Crystal & Symmetry & Case & Method & Remark & Result \\
\hline
Ge$_3$Si$_3$N$_8$ & Pm & [001] axis strained by -3%, remaining dimensions unchanged & PBEsol & - & ⟨d$_{NN}$⟩ 1.754 Å; minimum first-shell coordination distance d$_{min}$ of N 1.717 Å; longest N–neighbour distance in the first coordination sphere 1.833 Å \\
SnZrO$_3$ & R3m & (0001) biaxial strain, ε$_∥$ = +1%, ε$_⊥$ = 0 & PBEsol & - & ⟨d$_{NN}$⟩ 2.073 Å; minimum first-shell coordination distance d$_{min}$ of O 2.034 Å; longest O–neighbour distance in the first coordination sphere 2.227 Å \\
AuAgSn$_3$ & C2 & [100] axis strained by +4.5%, remaining dimensions unchanged & r2SCAN & - & ⟨d$_{NN}$⟩ 2.848 Å; minimum first-shell coordination distance d$_{min}$ of Au 2.781 Å; longest Au–neighbour distance in the first coordination sphere 3.004 Å \\
Bi$_5$SbSe$_6$ & P3m1 & keeping the Bi$_5$SbTe$_6$ lattice & PBE+D3(BJ) & - & ⟨d$_{NN}$⟩ 2.967 Å; average distance from the Se site to the atoms in its nearest-neighbour shell 3.013 Å \\
Ge$_2$As$_2$Te$_5$ & P-3m1 & (0001) biaxial strain, ε$_∥$ = +1.6%, ε$_⊥$ = 0 & rev-vdW-DF2 & - & ⟨d$_{NN}$⟩ 2.940 Å; minimum first-shell coordination distance d$_{min}$ of As 2.878 Å; longest As–neighbour distance in the first coordination sphere 3.055 Å \\
TiSn$_3$Se$_8$ & P-3m1 & [1-100] axis strained by +2%, remaining dimensions unchanged & PBE+D3(BJ) & - & ⟨d$_{NN}$⟩ 2.689 Å; minimum first-shell coordination distance d$_{min}$ of Ti 2.608 Å; longest Ti–neighbour distance in the first coordination sphere 2.629 Å \\
Ba$_3$SrO$_4$ & Pm-3m & under +2.25% shear between [110] and [001] & PBE & - & ⟨d$_{NN}$⟩ 2.753 Å; minimum first-shell coordination distance d$_{min}$ of O 2.753 Å; longest O–neighbour distance in the first coordination sphere 2.753 Å \\
Pb$_2$FeTaO$_6$ & P4/mmm & keeping the Ba$_2$FeTaO$_6$ lattice & PBE & - & ⟨d$_{NN}$⟩ 2.163 Å; mean distance d$_{avg}$ of the 12 nearest atoms from the Pb site 2.922 Å \\
WGeSi & Cm & -4.5% uniaxial strain along [010], other dimensions held & r2SCAN & - & ⟨d$_{NN}$⟩ 2.589 Å; minimum first-shell coordination distance d$_{min}$ of Si 2.553 Å; longest Si–neighbour distance in the first coordination sphere 2.727 Å \\
MnNiZn$_2$Te$_4$ & Pmm2 & (001) biaxial strain, ε$_∥$ = +2%, ε$_⊥$ = 0 & PBE & doubtful & ⟨d$_{NN}$⟩ 2.634 Å; minimum first-shell coordination distance d$_{min}$ of Zn 2.697 Å; longest Zn–neighbour distance in the first coordination sphere 2.716 Å \\
Hg$_3$Cd & P6$_3$/mmc & - & PBE & - & ⟨d$_{NN}$⟩ 3.125 Å; length of lattice vector c 4.721 Å \\
Ru$_3$NiGeSi$_3$ & Pm & keeping the Pt$_3$NiGeSi$_3$ lattice & r2SCAN & - & ⟨d$_{NN}$⟩ 2.429 Å; mean distance d$_{avg}$ of the 10 nearest atoms from the Ru site 2.655 Å \\
Mg$_2$ZnO$_3$ & P-3m1 & [0001] axis strained by +2%, remaining dimensions unchanged & PBE & - & ⟨d$_{NN}$⟩ 2.142 Å; minimum first-shell coordination distance d$_{min}$ of Zn 2.183 Å; longest Zn–neighbour distance in the first coordination sphere 2.183 Å \\
PbS & Fm-3m & keeping the BaS lattice & PBE & - & ⟨d$_{NN}$⟩ 3.223 Å; mean distance d$_{avg}$ of the 6 nearest atoms from the Pb site 3.223 Å \\
MgN$_2$O$_6$ & Pa-3 & keeping the MnN$_2$O$_6$ lattice & PBEsol & - & ⟨d$_{NN}$⟩ 1.348 Å; mean distance d$_{avg}$ of the 6 nearest atoms from the Mg site 2.108 Å \\
Ni$_4$SiGe$_3$ & Pm & under +1.2% shear between [001] and [010] & r2SCAN & - & ⟨d$_{NN}$⟩ 2.310 Å; minimum first-shell coordination distance d$_{min}$ of Ge 2.319 Å; longest Ge–neighbour distance in the first coordination sphere 2.818 Å \\
BeAu$_4$O$_6$ & R-3m & keeping the BeCu$_4$O$_6$ lattice & PBE & - & ⟨d$_{NN}$⟩ 1.852 Å; average distance from the Au site to the atoms in its nearest-neighbour shell 2.089 Å \\
CaAgAs & P6$_3$/mmc & keeping the CaAuAs lattice & PBEsol & - & ⟨d$_{NN}$⟩ 2.757 Å; mean distance d$_{avg}$ of the 3 nearest atoms from the Ag site 2.533 Å \\
Fe$_2$Co$_3$Pt & Cmmm & (100) biaxial strain, ε$_∥$ = +1.6%, ε$_⊥$ = 0 & PBEsol & - & ⟨d$_{NN}$⟩ 2.444 Å; minimum first-shell coordination distance d$_{min}$ of Pt 2.498 Å; longest Pt–neighbour distance in the first coordination sphere 2.880 Å \\
SnCdTeSe & P1 & keeping the SnGeTeSe lattice & PBE & - & ⟨d$_{NN}$⟩ 2.851 Å; average distance from the Cd site to the atoms in its nearest-neighbour shell 2.797 Å \\
HfTaNbZrO$_8$ & Cmm2 & [100] axis strained by +3%, remaining dimensions unchanged & r2SCAN & - & ⟨d$_{NN}$⟩ 2.044 Å; minimum first-shell coordination distance d$_{min}$ of Ta 2.019 Å; longest Ta–neighbour distance in the first coordination sphere 2.039 Å \\
Na$_2$SnHfO$_4$ & Cm & keeping the Cu$_2$SnHfO$_4$ lattice & rev-vdW-DF2 & - & ⟨d$_{NN}$⟩ 2.086 Å; mean distance d$_{avg}$ of the 4 nearest atoms from the Na site 2.234 Å \\
TaNb$_2$CN$_2$ & P3m1 & (0001) biaxial strain, ε$_∥$ = +1.5%, ε$_⊥$ = 0 & PBEsol & - & ⟨d$_{NN}$⟩ 2.232 Å; minimum first-shell coordination distance d$_{min}$ of Nb 2.223 Å; longest Nb–neighbour distance in the first coordination sphere 2.273 Å \\
SmMn$_2$Si$_2$ & I4/mmm & (001) biaxial strain, ε$_∥$ = -3%, ε$_⊥$ = 0 & PBEsol & - & ⟨d$_{NN}$⟩ 2.438 Å; minimum first-shell coordination distance d$_{min}$ of Mn 2.313 Å; longest Mn–neighbour distance in the first coordination sphere 2.313 Å \\
Li$_3$Al$_2$Bi$_2$ & C2/m & (010) biaxial strain, ε$_∥$ = +2%, ε$_⊥$ = 0 & PBEsol & - & ⟨d$_{NN}$⟩ 2.838 Å; minimum first-shell coordination distance d$_{min}$ of Bi 2.806 Å; longest Bi–neighbour distance in the first coordination sphere 3.028 Å \\
CdTiBi$_2$ & R3m & keeping the CdTiSb$_2$ lattice & PBEsol & - & ⟨d$_{NN}$⟩ 2.797 Å; average distance from the Bi site to the atoms in its nearest-neighbour shell 3.010 Å \\
WHfSi$_2$O$_8$ & Imm2 & (001) biaxial strain, ε$_∥$ = +2%, ε$_⊥$ = 0 & r2SCAN & - & ⟨d$_{NN}$⟩ 1.814 Å; minimum first-shell coordination distance d$_{min}$ of Hf 2.021 Å; longest Hf–neighbour distance in the first coordination sphere 2.198 Å \\
Sc$_2$InAl$_2$N$_5$ & R-3m & under +1.5% shear between [11-20] and [1-100] & PBE & - & ⟨d$_{NN}$⟩ 2.154 Å; minimum first-shell coordination distance d$_{min}$ of N 2.091 Å; longest N–neighbour distance in the first coordination sphere 2.315 Å \\
AlGaPAs & Pmc21 & +2.4% shear strain between [001] and [010] & PBEsol & - & ⟨d$_{NN}$⟩ 2.386 Å; minimum first-shell coordination distance d$_{min}$ of As 2.435 Å; longest As–neighbour distance in the first coordination sphere 2.454 Å \\
GaS & - & nanosheet, keeping the GaSe lattice & PBE & - & ⟨d$_{NN}$⟩ 2.417 Å; thickness excluding van der Waals radii 4.476 Å; mean distance d$_{avg}$ of the 3 nearest atoms from the S site 2.417 Å \\
Ba3HfTi2O9 & P4mm & -3% uniaxial strain along [001], other dimensions held & PBE & - & ⟨d$_{NN}$⟩ 2.161 Å; minimum first-shell coordination distance d$_{min}$ of Hf 2.044 Å; longest Hf–neighbour distance in the first coordination sphere 2.102 Å \\
ZrSSe & R3m & keeping the MoSSe lattice & PBE+D3(BJ) & - & ⟨d$_{NN}$⟩ 2.532 Å; mean distance d$_{avg}$ of the 6 nearest atoms from the Zr site 2.565 Å \\